[MACE-MPA-0 (machine-learned potential)] ordered PbSn₀.₅Ge₀.₅ in P-4m2, No. 115 (remark: without LO-TO splitting): maximum zone-center phonon frequency (no LO-TO splitting) = 146 cm^-1
[LDA] WMoS₂Te₂ in P-6m2, No. 187, under biaxial strain of -0.8% in the (10-10) plane: atomic volume = 19.8 A^3/atom
[r²SCAN+rVV10] HfMoN₂ in P-6m2, No. 187, under biaxial strain of +1% in the (11-20) plane: density of states within about 0.2 eV of the Fermi energy = 0.556 states/eV per atom
[PBE] K₆MnTe₄ in P6₃mc, No. 186, alternating spin-up and spin-down (0001) planes: largest atomic spin magnetic moment = 4.052 μB